Computed values

We ran r2SCAN on Sr₂CuGa (P2₁/m) and found that its calculated band gap is 0.00 eV.